Simulation summary

ωB97X-D3(BJ) predicts that gaseous LuI3 (name: lutetium triiodide) has a central atom–ligand distance d(Lu–I) of 2.707 Å and a bond angle ∠(I–Lu–I) of 120 deg.